Calculated properties

| compound | space group | method | shear modulus [GPa] | Young's modulus [GPa] |
|---|---|---|---|---|
| Co7Ni8Ga | Cmmm, No. 65 | r2SCAN | 82 | 217 |
| Hf12Ti8Be2Ga5Sb9 | P-62m, No. 189 | PBEsol | 85 | 210 |
| CaSn4Te5 | R-3m, No. 166 | r2SCAN+rVV10 | 29 | 72 |
| Cu9Cd3GeSb3Se13 | R3, No. 146 | r2SCAN | 20 | 53 |